NH3-aided aqueous reaction of water with the GaAs model cluster Ga(OH)2(H2O)-AsH2 that breaks the Ga–As bond, 3 additional explicit water molecules, 1 M etchant, hydrolysis | ωB97M-V/SMD//B3LYP-D4 (remark: this method missed its lab check; a structure keeps a stray imaginary mode; includes the metal's uptake of water; the metal may hold too few waters) | electronic energy of the intermediate relative to the separated reactants (with the bond whole and no new group other than water on the metal): -18.1 kJ/mol